Simulation summary

* Zr2V2C3N (space group R-3m), at the lattice parameters of Ti2V2C3N: HSE06 hybrid DFT calculated band gap 0.0 eV